formula  system  functional  remark  core-level Si 2p3/2 binding-energy shift (relative to Si bonded to C and 3 Cl in gaseous SiMeCl3) [eV]  initial-state part of the Si 2p3/2 shift (relative to Si bonded to C and 3 Cl in gaseous SiMeCl3) [eV]  final-state (screening) part of the Si 2p3/2 shift (relative to Si bonded to C and 3 Cl in gaseous SiMeCl3) [eV]
bare monoclinic HfO2(-111)  Si atom (in CH3Cl2Si; bonded to C and 2 Cl, and to O of the surface) of reacted SiMeCl3 (split into CH3Cl2Si (on Hf and O) and Cl (on Hf)), coverage 0.76 per nm²  r2SCAN ΔSCF on r2SCAN+rVV10 geometries  not checked against measurements; other products may be lower  -0.89  0.17  -1.06